Computed values

LaTlSe2 (P63/mmc) was studied in SCAN, where its formation energy equals -1.6 eV per atom.